monoclinic NiCo2Se4 by r2SCAN => Co quadrupolar coupling constant C_Q (absolute value) 13.7 MHz, maximum cobalt nuclear quadrupole resonance (NQR) frequency 2.85 MHz
Sr2Ca(BO3)2 [R-3m] by r2SCAN => 2p orbital population per B atom (occupied states) 1.0, boron 2p band centre (filled states only, valence band top at zero) -4.33 eV, 2p orbital population per O atom (occupied states) 5.1, oxygen 2p band centre (filled states only, valence band top at zero) -2.61 eV